Computed values

At the EV93 level, Cd2InPN4 (Pmn21) shows a mean electron mass of 0.20 electron masses.

At the r2SCAN+D3(BJ) level, In2Si2TeS5 (Cm) shows a mean electron mass of 0.21 electron masses.